Task: estimate the DFT-PBEsol result for the neutral point defect Vac_{O} (site 4 of 4) in akdalaite (HAl5O8) (supercell size: 28 atoms, reference: pure elements) (remark: doubtful: it includes the strain energy of another functional's geometry).
Answer: formation energy 6.69 eV

Q: What does DFT-r2SCAN give for the neutral point defect B_{P} in B6N5P (#146) (supercell size: 48 atoms, reference: pure elements)?
A: The formation energy is 1.96 eV.

Task: estimate the DFT-PBEsol result for the neutral point defect Nb_{Ta} (site 5 of 5) in Ta5NbN6 (#6) (supercell size: 24 atoms, reference: pure elements).
Answer: formation energy 0.03 eV

Q: What does DFT-r2SCAN give for the neutral point defect In_{P} in In3AlGa2P3As3 (#157) (supercell size: 36 atoms, reference: pure elements) (remark: doubtful: it includes the strain energy of another functional's geometry)?
A: The formation energy is 2.38 eV.

Task: estimate the DFT-r2SCAN result for a neutral Si-on-Hf antisite in HfSiO4 (I41/amd) (36-atom cell, from the pure elements).
Answer: formation energy 7.35 eV

Q: What does DFT-PBE give for the neutral point defect S_{Se} in Cd3S2Se (#156) (supercell size: 24 atoms, reference: pure elements)?
A: The formation energy is -0.06 eV.

Q: What does PET-OMat-S (machine-learned potential) give for the neutral point defect Vac_{Zr} in ordered Zr0.4Ti0.6N (#166) (supercell size: 40 atoms, reference: pure elements)?
A: The formation energy is 2.75 eV.

Task: estimate the PET-OMAD-S (machine-learned potential) result for the neutral point defect Vac_{Ta} (next to 6 Si, 2 Ta and 4 W) in Ta2WTiSi4 (#25) (supercell size: 32 atoms, reference: pure elements).
Answer: formation energy 2.11 eV

Task: estimate the BLYP result for the neutral point defect Ge_{i} in ordered Sn0.25Ge0.75Te (#8) (supercell size: 24 atoms, reference: pure elements) (remark: doubtful: it includes the strain energy of another functional's geometry).
Answer: formation energy 3.69 eV

Task: estimate the optB88-vdW result for a neutral Cu interstitial in GaB2As3 (P3m1) (24-atom cell, from the pure elements) (remark: doubtful: it includes the strain energy of another functional's geometry).
Answer: formation energy 2.99 eV

Task: estimate the vdW-DF-C09 result for the neutral point defect Cu_{P} in LiCu2P2 (#139) (supercell size: 25 atoms, reference: pure elements) (remark: doubtful: it includes the strain energy of another functional's geometry).
Answer: formation energy 1.56 eV

Q: What does DFT-PBE give for a neutral H vacancy in epsilon-HfH2 (I4/mmm) (24-atom cell, H-rich) (remark: doubtful: it includes the strain energy of another functional's geometry)?
A: The formation energy is 0.60 eV.

Task: estimate the TPSS result for the neutral point defect F_{i} in SnGe2 (#156) (24-atom simulation cell, Ge-rich chemical potentials) (remark: doubtful: it includes the strain energy of another functional's geometry).
Answer: formation energy -2.11 eV

Q: What does vdW-DF-cx give for the neutral point defect Vac_{Hf} (next to 6 N) in Hf3CN2 (#164) (supercell size: 24 atoms, reference: pure elements) (remark: doubtful: it includes the strain energy of another functional's geometry)?
A: The formation energy is 3.36 eV.

Q: What does PET-OMAD-S (machine-learned potential) give for the neutral point defect Y_{Au} in YAu4Ag (#216) (supercell size: 24 atoms, reference: pure elements)?
A: The formation energy is -0.31 eV.

Task: estimate the SCAN result for the neutral point defect Li_{i} in BN (boron nitride) (#42) (24-atom simulation cell, N-rich chemical potentials) (remark: doubtful: it includes the strain energy of another functional's geometry).
Answer: formation energy 1.89 eV

Task: estimate the MACE-MPA-0 (machine-learned potential) result for the neutral point defect Si_{C} (next to 3 Si and 1 Ti) in TiSiC2 (#156) (supercell size: 36 atoms, reference: pure elements).
Answer: formation energy 1.37 eV

Task: estimate the rev-vdW-DF2 result for a neutral Ge interstitial in Ge3N4 (I-43d) (28-atom cell, Ge-rich) (remark: doubtful: it includes the strain energy of another functional's geometry).
Answer: formation energy 7.62 eV

Task: estimate the SevenNet-0 (machine-learned potential) result for a neutral N vacancy (site 3 of 8) in GeSi5N8 (Pm) (42-atom cell, from the pure elements).
Answer: formation energy 5.46 eV

Task: estimate the MACE-MPA-0 (machine-learned potential) result for a neutral Sn-on-Si antisite (next to 1 Si and 3 Sn) in SnSi2 (P3m1) (24-atom cell, Si-rich).
Answer: formation energy -0.11 eV

Task: estimate the MACE-MPA-0 (machine-learned potential) result for a neutral H interstitial in Sc2PbSnO6 (R3) (30-atom cell, from the pure elements).
Answer: formation energy 0.13 eV

Task: estimate the MACE-MPA-0 (machine-learned potential) result for the neutral point defect H_{i} in MgZnAl4O8 (#216) (supercell size: 28 atoms, reference: pure elements).
Answer: formation energy 2.77 eV

Q: What does DFT-PBEsol give for the neutral point defect Vac_{Ge} in ordered Si0.5Ge0.25Sn0.25 (#115) (supercell size: 32 atoms, reference: pure elements)?
A: The formation energy is 3.10 eV.

Task: estimate the DFT-r2SCAN result for the neutral point defect Vac_{P} (site 2 of 3) in Ga5P3AsSb (#8) (supercell size: 30 atoms, reference: pure elements).
Answer: formation energy 3.78 eV